DFT results

ordered CuInSi₀.₅Ge₀.₅Se₄ in C2
functional: DFT-PBEsol
hole mass (harmonic mean over directions): 0.268 m_e

C₁₀H₁₄O₄Pt in P1̄
functional: DFT-HSE06
remark: doubtful
hole mass (harmonic mean over directions): 1.954 m_e

Ba₂PBr in R3̄m
functional: EV93
remark: doubtful
hole mass (harmonic mean over directions): 1.982 m_e

Li2BaAsP in I4mm
functional: DFT-r2SCAN
hole mass (harmonic mean over directions): 0.461 m_e

Tl2NbO3F in I4mm, -0.5% uniaxial strain along [100]
functional: SCAN+rVV10
hole mass (harmonic mean over directions): 1.676 m_e

ordered Rb₂Cd₀.₅Zn₀.₅Sn in C2/m
functional: DFT-PBEsol
remark: doubtful: the gap is so narrow that the bands may be inverted
hole mass (harmonic mean over directions): 0.916 m_e

ZrLa₂SrO₆ in R3̄
functional: DFT-PBEsol
hole mass (harmonic mean over directions): 1.723 m_e

C₆H₆N₂O₄S in Cc
functional: rVV10
remark: doubtful
hole mass (harmonic mean over directions): 3.087 m_e

LuCsTe₂ in P6₃/mmc
functional: DFT-PBEsol
hole mass (harmonic mean over directions): 0.360 m_e
shear modulus (Hill average): 18.07 GPa
Young's modulus (Hill average): 45.24 GPa
elastic constant C11: 50.13 GPa
elastic constant C12: 18.67 GPa

TlH2N in P21/m, +1.5% biaxial strain in the (001) plane
functional: vdW-DF2
remark: doubtful: a label or description may not fit the structure that was computed
hole mass (harmonic mean over directions): 0.794 m_e

LiGeBiS3 in P3m1
functional: GAM
hole mass (harmonic mean over directions): 1.244 m_e
elastic constant C11: 60.19 GPa
elastic constant C12: 43.86 GPa
elastic constant C13: 12.56 GPa
elastic constant C33: 31.46 GPa

TaGdS₄ in C2/c
functional: DFT-r2SCAN
hole mass (harmonic mean over directions): 0.417 m_e
largest spin moment on one atom: 6.770 μB

Mg₆GeO₈ in Fm3̄m, (001)-plane biaxial strain: +0.8%
functional: mTASK
remark: doubtful
hole mass (harmonic mean over directions): 1.407 m_e

Cs₄Ag₂AsBi in Amm2
functional: DFT-PBEsol
hole mass (harmonic mean over directions): 1.093 m_e

kyanite (Al₂SiO₅), -3.6% (100) biaxial strain, out-of-plane dimension fixed
functional: DFT-r2SCAN
hole mass (harmonic mean over directions): 1.988 m_e
energy relative to the unstrained cell: 40.65 meV/atom
mean in-plane stress, positive in tension: -20.57 GPa

TaCs₂OCl₅ in I4mm
functional: DFT-r2SCAN
hole mass (harmonic mean over directions): 1.993 m_e

ordered Cs₀.₅Rb₀.₅BaP in P4̄m2
functional: DFT-r2SCAN
hole mass (harmonic mean over directions): 1.095 m_e
shear modulus (Hill average): 6.59 GPa
Young's modulus (Hill average): 18.05 GPa
elastic constant C11: 32.40 GPa
elastic constant C12: 23.29 GPa

C₈H₉ClN₂O₃ in P1̄
functional: DFT (LDA)
remark: doubtful
hole mass (harmonic mean over directions): 4.656 m_e

Mg2HgZnSeTe3 in Amm2
functional: DFT-r2SCAN
remark: doubtful
hole mass (harmonic mean over directions): 0.256 m_e

Ga₄B₂N₄AsP in Cm
functional: DFT-PBEsol
remark: doubtful
hole mass (harmonic mean over directions): 0.297 m_e

Al₆BAs₇ in R3m, +2.25% (0001) biaxial strain, out-of-plane dimension fixed
functional: DFT-PBEsol
remark: doubtful: the gap is so narrow that the bands may be inverted
hole mass (harmonic mean over directions): 0.132 m_e

Zn₂HgSnS₄ in I4̄2m, (001)-plane biaxial strain: -2%
functional: WC
hole mass (harmonic mean over directions): 1.431 m_e

InGaAl5As7 in R3m
functional: DFT-r2SCAN
hole mass (harmonic mean over directions): 0.300 m_e
shear modulus (Hill average): 42.17 GPa
Young's modulus (Hill average): 105.9 GPa
elastic constant C11: 136.0 GPa
elastic constant C12: 43.94 GPa

NbAsO₅ in P4/nmm
functional: MS1
remark: doubtful
hole mass (harmonic mean over directions): 2.341 m_e